Relaxed structures from a DFT study of CHF3 adsorbed on bare Ta(110)

They can include metastable forms and reference structures, such as a clean host or a free molecule. Learned potentials proposed many of the starting structures, and made any amorphous part.

A slab (CF3HTa64), relaxed in r2SCAN+rVV10 with the first 32 atoms held:
69
Lattice="11.4097 0 0 -3.8032 10.7572 0 0 0 24" pbc="T T F"
Ta 0.951 1.345 5
Ta 3.803 1.345 5
Ta 6.656 1.345 5
Ta 9.508 1.345 5
Ta 0 4.034 5
Ta 2.852 4.034 5
Ta 5.705 4.034 5
Ta 8.557 4.034 5
Ta -0.951 6.723 5
Ta 1.902 6.723 5
Ta 4.754 6.723 5
Ta 7.606 6.723 5
Ta -1.902 9.412 5
Ta 0.951 9.412 5
Ta 3.803 9.412 5
Ta 6.656 9.412 5
Ta 0 0 7.329
Ta 2.852 0 7.329
Ta 5.705 0 7.329
Ta 8.557 0 7.329
Ta -0.951 2.689 7.329
Ta 1.902 2.689 7.329
Ta 4.754 2.689 7.329
Ta 7.606 2.689 7.329
Ta -1.902 5.379 7.329
Ta 0.951 5.379 7.329
Ta 3.803 5.379 7.329
Ta 6.656 5.379 7.329
Ta -2.852 8.068 7.329
Ta 0 8.068 7.329
Ta 2.852 8.068 7.329
Ta 5.705 8.068 7.329
Ta 0.951 1.344 9.649
Ta 6.656 1.346 9.649
Ta 9.509 1.346 9.645
Ta 0 4.033 9.646
Ta 2.851 4.033 9.649
Ta 8.557 4.034 9.648
Ta -0.951 6.722 9.648
Ta 7.604 6.724 9.649
Ta 6.656 9.415 9.647
Ta 3.804 1.343 9.651
Ta 5.703 4.037 9.65
Ta 1.906 6.729 9.66
Ta 4.751 6.724 9.651
Ta -1.899 9.411 9.651
Ta 0.953 9.412 9.654
Ta 3.799 9.406 9.656
Ta -0.001 0.004 11.89
Ta 2.844 0.004 11.888
Ta 5.703 0.012 11.88
Ta -0.951 2.689 11.883
Ta 1.899 2.686 11.888
Ta 4.754 2.691 11.886
Ta 7.609 2.692 11.887
Ta 0.951 5.377 11.872
Ta 3.807 5.37 11.88
Ta 6.66 5.376 11.888
Ta 9.504 5.376 11.887
Ta -2.854 8.069 11.887
Ta -0.015 8.068 11.876
Ta 2.861 8.069 11.948
Ta 5.713 8.071 11.875
Ta 4.755 10.752 11.868
F 2.745 8.034 14.674
H 4.186 9.361 15.139
C 3.219 9.013 15.506
F 2.32 9.995 15.519
F 3.306 8.487 16.722

A slab (CF3HTa64), relaxed in r2SCAN+rVV10 with the first 32 atoms held:
69
Lattice="11.4097 0 0 -3.8032 10.7572 0 0 0 24" pbc="T T F"
Ta 0.951 1.345 5
Ta 3.803 1.345 5
Ta 6.656 1.345 5
Ta 9.508 1.345 5
Ta 0 4.034 5
Ta 2.852 4.034 5
Ta 5.705 4.034 5
Ta 8.557 4.034 5
Ta -0.951 6.723 5
Ta 1.902 6.723 5
Ta 4.754 6.723 5
Ta 7.606 6.723 5
Ta -1.902 9.412 5
Ta 0.951 9.412 5
Ta 3.803 9.412 5
Ta 6.656 9.412 5
Ta 0 0 7.329
Ta 2.852 0 7.329
Ta 5.705 0 7.329
Ta 8.557 0 7.329
Ta -0.951 2.689 7.329
Ta 1.902 2.689 7.329
Ta 4.754 2.689 7.329
Ta 7.606 2.689 7.329
Ta -1.902 5.379 7.329
Ta 0.951 5.379 7.329
Ta 3.803 5.379 7.329
Ta 6.656 5.379 7.329
Ta -2.852 8.068 7.329
Ta 0 8.068 7.329
Ta 2.852 8.068 7.329
Ta 5.705 8.068 7.329
Ta 0.95 1.343 9.644
Ta 3.801 1.343 9.647
Ta 6.654 1.347 9.65
Ta 9.508 1.345 9.648
Ta -0.001 4.034 9.648
Ta 7.607 6.725 9.649
Ta -1.901 9.412 9.649
Ta 3.804 9.413 9.648
Ta 6.656 9.413 9.646
Ta 2.858 4.04 9.656
Ta 5.703 4.036 9.651
Ta 8.554 4.035 9.65
Ta -0.949 6.723 9.651
Ta 1.903 6.722 9.654
Ta 4.75 6.717 9.66
Ta 0.953 9.41 9.651
Ta 0.001 0 11.883
Ta 2.849 -0.001 11.89
Ta 5.704 0.001 11.887
Ta 8.558 0.005 11.887
Ta 1.907 2.69 11.867
Ta 4.754 2.681 11.875
Ta 7.611 2.686 11.888
Ta 10.458 2.686 11.887
Ta 0.939 5.376 11.879
Ta 6.665 5.378 11.88
Ta 9.507 5.378 11.887
Ta -2.85 8.071 11.888
Ta -0.007 8.074 11.888
Ta 2.847 8.082 11.876
Ta 5.707 8.068 11.872
Ta 3.805 5.37 11.952
F 3.799 5.49 14.659
H 3.046 3.683 15.132
C 3.043 4.712 15.497
F 1.814 5.222 15.512
F 3.572 4.814 16.709

A slab (CF3HTa64), relaxed in r2SCAN+rVV10 with the first 32 atoms held:
69
Lattice="11.4097 0 0 -3.8032 10.7572 0 0 0 24" pbc="T T F"
Ta 0.951 1.345 5
Ta 3.803 1.345 5
Ta 6.656 1.345 5
Ta 9.508 1.345 5
Ta 0 4.034 5
Ta 2.852 4.034 5
Ta 5.705 4.034 5
Ta 8.557 4.034 5
Ta -0.951 6.723 5
Ta 1.902 6.723 5
Ta 4.754 6.723 5
Ta 7.606 6.723 5
Ta -1.902 9.412 5
Ta 0.951 9.412 5
Ta 3.803 9.412 5
Ta 6.656 9.412 5
Ta 0 0 7.329
Ta 2.852 0 7.329
Ta 5.705 0 7.329
Ta 8.557 0 7.329
Ta -0.951 2.689 7.329
Ta 1.902 2.689 7.329
Ta 4.754 2.689 7.329
Ta 7.606 2.689 7.329
Ta -1.902 5.379 7.329
Ta 0.951 5.379 7.329
Ta 3.803 5.379 7.329
Ta 6.656 5.379 7.329
Ta -2.852 8.068 7.329
Ta 0 8.068 7.329
Ta 2.852 8.068 7.329
Ta 5.705 8.068 7.329
Ta 3.803 1.345 9.649
Ta 6.655 1.343 9.644
Ta 9.508 1.343 9.648
Ta 5.704 4.032 9.646
Ta 1.902 6.725 9.648
Ta 4.757 6.723 9.649
Ta -1.901 9.413 9.649
Ta 0.951 9.413 9.646
Ta 3.803 9.413 9.648
Ta 0.949 1.347 9.651
Ta -0.002 4.035 9.654
Ta 2.849 4.035 9.65
Ta 8.561 4.041 9.656
Ta -0.956 6.718 9.66
Ta 7.609 6.722 9.651
Ta 6.658 9.41 9.65
Ta 2.855 0.004 11.888
Ta 5.705 0.001 11.883
Ta 1.91 2.685 11.888
Ta 4.754 2.686 11.89
Ta 7.605 2.695 11.867
Ta 10.46 2.677 11.879
Ta 0.965 5.378 11.875
Ta 3.804 5.378 11.887
Ta 6.647 5.375 11.875
Ta -2.856 8.077 11.88
Ta -0.001 8.07 11.872
Ta 2.856 8.07 11.887
Ta 5.7 8.071 11.888
Ta -3.804 10.756 11.887
Ta 4.751 10.755 11.887
Ta 9.499 5.378 11.951
F -1.798 5.413 14.662
H 8.167 4.093 15.136
F 10.032 3.451 15.507
C 9.137 4.437 15.498
F 9.06 4.965 16.712

A slab (CF3HTa64), relaxed in r2SCAN+rVV10 with the first 32 atoms held:
69
Lattice="11.4097 0 0 -3.8032 10.7572 0 0 0 24" pbc="T T F"
Ta 0.951 1.345 5
Ta 3.803 1.345 5
Ta 6.656 1.345 5
Ta 9.508 1.345 5
Ta 0 4.034 5
Ta 2.852 4.034 5
Ta 5.705 4.034 5
Ta 8.557 4.034 5
Ta -0.951 6.723 5
Ta 1.902 6.723 5
Ta 4.754 6.723 5
Ta 7.606 6.723 5
Ta -1.902 9.412 5
Ta 0.951 9.412 5
Ta 3.803 9.412 5
Ta 6.656 9.412 5
Ta 0 0 7.329
Ta 2.852 0 7.329
Ta 5.705 0 7.329
Ta 8.557 0 7.329
Ta -0.951 2.689 7.329
Ta 1.902 2.689 7.329
Ta 4.754 2.689 7.329
Ta 7.606 2.689 7.329
Ta -1.902 5.379 7.329
Ta 0.951 5.379 7.329
Ta 3.803 5.379 7.329
Ta 6.656 5.379 7.329
Ta -2.852 8.068 7.329
Ta 0 8.068 7.329
Ta 2.852 8.068 7.329
Ta 5.705 8.068 7.329
Ta 0.95 1.344 9.645
Ta 3.801 1.343 9.646
Ta 6.654 1.347 9.65
Ta 9.508 1.345 9.648
Ta -0.001 4.033 9.648
Ta 7.607 6.724 9.649
Ta -1.902 9.412 9.649
Ta 3.805 9.413 9.649
Ta 6.657 9.413 9.646
Ta 2.857 4.04 9.656
Ta 5.703 4.037 9.65
Ta 8.554 4.035 9.651
Ta -0.948 6.723 9.65
Ta 1.904 6.721 9.654
Ta 4.749 6.716 9.661
Ta 0.953 9.409 9.651
Ta 0.002 0.001 11.882
Ta 5.703 0 11.888
Ta 8.558 0.004 11.887
Ta 1.907 2.691 11.869
Ta 4.756 2.679 11.87
Ta 7.612 2.685 11.889
Ta 10.457 2.685 11.887
Ta -1.902 5.378 11.887
Ta 0.94 5.376 11.878
Ta 6.667 5.377 11.88
Ta -2.849 8.07 11.888
Ta -0.007 8.073 11.888
Ta 2.848 8.081 11.877
Ta 5.705 8.069 11.87
Ta -0.954 10.756 11.89
Ta 3.802 5.37 11.958
F 3.865 5.468 14.635
H 3.402 3.551 15.047
C 3.388 4.535 15.521
F 2.155 4.9 15.855
F 4.165 4.585 16.595

A slab (CF3HTa64), relaxed in rev-vdW-DF2 with the first 32 atoms held:
69
Lattice="11.4314 0 0 -3.8105 10.7776 0 0 0 24.0456" pbc="T T F"
Ta 0.953 1.348 5.009
Ta 3.81 1.348 5.009
Ta 6.669 1.348 5.009
Ta 9.526 1.348 5.009
Ta 0 4.042 5.009
Ta 2.857 4.042 5.009
Ta 5.716 4.042 5.009
Ta 8.573 4.042 5.009
Ta -0.953 6.736 5.009
Ta 1.906 6.736 5.009
Ta 4.763 6.736 5.009
Ta 7.621 6.736 5.009
Ta -1.906 9.43 5.009
Ta 0.953 9.43 5.009
Ta 3.81 9.43 5.009
Ta 6.669 9.43 5.009
Ta 0 0 7.343
Ta 2.857 0 7.343
Ta 5.716 0 7.343
Ta 8.573 0 7.343
Ta -0.953 2.694 7.343
Ta 1.906 2.694 7.343
Ta 4.763 2.694 7.343
Ta 7.621 2.694 7.343
Ta -1.906 5.389 7.343
Ta 0.953 5.389 7.343
Ta 3.81 5.389 7.343
Ta 6.669 5.389 7.343
Ta -2.857 8.083 7.343
Ta 0 8.083 7.343
Ta 2.857 8.083 7.343
Ta 5.716 8.083 7.343
Ta 0.953 1.347 9.668
Ta 3.81 1.347 9.669
Ta 6.668 1.347 9.668
Ta 9.527 1.348 9.666
Ta 0 4.041 9.668
Ta 2.858 4.042 9.668
Ta 5.715 4.043 9.668
Ta 8.573 4.042 9.668
Ta -0.952 6.736 9.668
Ta 1.906 6.737 9.67
Ta 4.763 6.736 9.668
Ta 7.621 6.736 9.668
Ta -1.904 9.43 9.669
Ta 0.953 9.431 9.67
Ta 3.809 9.428 9.667
Ta 6.669 9.431 9.667
Ta -0.001 0.001 11.905
Ta 2.855 0.001 11.903
Ta 5.718 0.003 11.903
Ta -0.952 2.694 11.903
Ta 1.904 2.694 11.903
Ta 4.763 2.696 11.903
Ta 7.622 2.694 11.902
Ta 0.953 5.388 11.901
Ta 3.811 5.387 11.903
Ta 6.669 5.389 11.903
Ta 9.525 5.388 11.902
Ta -0.003 8.083 11.9
Ta 2.861 8.082 11.908
Ta 5.717 8.086 11.901
Ta 8.572 8.084 11.904
Ta 4.766 10.776 11.893
F 2.798 8.255 15.418
H 4.165 9.741 15.361
F 2.265 10.368 15.642
C 3.234 9.455 15.874
F 3.422 9.36 17.203

A slab (CF3HTa64), relaxed in vdW-DF2 with the first 32 atoms held:
69
Lattice="11.7143 0 0 -3.9048 11.0444 0 0 0 24.6408" pbc="T T F"
Ta 0.976 1.381 5.133
Ta 3.905 1.381 5.133
Ta 6.834 1.381 5.133
Ta 9.762 1.381 5.133
Ta 0 4.142 5.133
Ta 2.928 4.142 5.133
Ta 5.857 4.142 5.133
Ta 8.786 4.142 5.133
Ta -0.976 6.902 5.133
Ta 1.953 6.902 5.133
Ta 4.881 6.902 5.133
Ta 7.809 6.902 5.133
Ta -1.953 9.663 5.133
Ta 0.976 9.663 5.133
Ta 3.905 9.663 5.133
Ta 6.834 9.663 5.133
Ta 0 0 7.525
Ta 2.928 0 7.525
Ta 5.857 0 7.525
Ta 8.786 0 7.525
Ta -0.976 2.761 7.525
Ta 1.953 2.761 7.525
Ta 4.881 2.761 7.525
Ta 7.809 2.761 7.525
Ta -1.953 5.523 7.525
Ta 0.976 5.523 7.525
Ta 3.905 5.523 7.525
Ta 6.834 5.523 7.525
Ta -2.928 8.283 7.525
Ta 0 8.283 7.525
Ta 2.928 8.283 7.525
Ta 5.857 8.283 7.525
Ta 0.977 1.38 9.906
Ta 3.904 1.381 9.908
Ta 6.833 1.381 9.906
Ta 9.763 1.382 9.904
Ta 0 4.142 9.906
Ta 2.928 4.142 9.907
Ta 5.857 4.143 9.907
Ta 8.786 4.142 9.906
Ta -0.976 6.902 9.906
Ta 1.953 6.903 9.908
Ta 4.881 6.903 9.907
Ta 7.81 6.903 9.906
Ta -1.952 9.664 9.907
Ta 0.976 9.665 9.908
Ta 3.904 9.662 9.905
Ta 6.834 9.664 9.905
Ta -0.001 0.001 12.194
Ta 2.926 0.001 12.192
Ta 5.859 0.003 12.191
Ta -0.976 2.761 12.193
Ta 1.951 2.761 12.193
Ta 4.881 2.763 12.193
Ta 7.811 2.761 12.192
Ta 0.976 5.521 12.191
Ta 3.905 5.521 12.193
Ta 6.834 5.523 12.192
Ta 9.761 5.521 12.192
Ta -0.003 8.283 12.189
Ta 2.933 8.283 12.195
Ta 5.858 8.287 12.191
Ta 8.784 8.284 12.193
Ta 4.884 11.043 12.184
H 4.191 10.065 15.819
F 2.835 8.562 15.866
F 2.277 10.706 15.984
C 3.251 9.796 16.297
F 3.384 9.755 17.652
